Rb3K2CuP2 (space group R-3m) / GAM / ΔH_f: -0.02 eV/atom